{"formula": "ordered AlAs0.25Sb0.75", "sg": "Pc", "xc": "hybrid DFT (HSE06)", "calculated density [g/cc]": 4.121, "mean nearest-neighbor separation [angstrom]": 2.565, "a-axis length [angstrom]": 7.401, "b-axis lattice constant [angstrom]": 8.555, "c-axis lattice parameter [angstrom]": 7.396, "lattice parameter β (conventional cell) [deg]": 109.4}
{"formula": "YNbN2", "sg": "P3m1", "case": "P3m1 ordered phase, 25% dissimilar pairs", "xc": "DFT (r2SCAN)", "calculated density [g/cc]": 7.070, "mean nearest-neighbor separation [angstrom]": 2.270}
{"formula": "Ru2NiAl4", "sg": "R-3m", "xc": "DFT (r2SCAN)", "calculated density [g/cc]": 6.174, "mean nearest-neighbor separation [angstrom]": 2.490, "a-axis length [angstrom]": 4.168, "c-axis lattice parameter [angstrom]": 19.77, "Ni-site bond length averaged over the 14 nearest neighbours [angstrom]": 2.703}
{"formula": "CaAgAs", "sg": "P-6m2", "xc": "DFT (r2SCAN)", "calculated density [g/cc]": 5.353, "mean nearest-neighbor separation [angstrom]": 2.784, "a-axis length [angstrom]": 4.399, "c-axis lattice parameter [angstrom]": 4.125, "minimum distance from Ag to any other atom [angstrom]": 2.540}